monocation [La(C₃H₂O₄)(H₂O)₈]⁺ in water solution, capped square antiprismatic, singlet, ligand bound by 1 carboxyl O; ligand, in any protonation state: malonate by B3LYP-D4/C-PCM with 12 explicit outer waters -> avg. d(La–O_carboxyl) 2.580 Å, d_avg(La–OH₂) 2.689 Å, number of solute–outer water hydrogen bonds with the solute as donor 12, number of hydrogen bonds accepted from outer-sphere water molecules 9
monocation [La(C₂O₄)(H₂O)₆]⁺ in water solution, dodecahedral, singlet, ligand bound by 2 carboxyl O; ligand, in any protonation state: oxalate by B3LYP-D4/C-PCM with 12 explicit outer waters -> avg. d(La–O_carboxyl) 2.563 Å, d_avg(La–OH₂) 2.641 Å, number of solute–outer water hydrogen bonds with the solute as donor 12, number of hydrogen bonds accepted from outer-sphere water molecules 5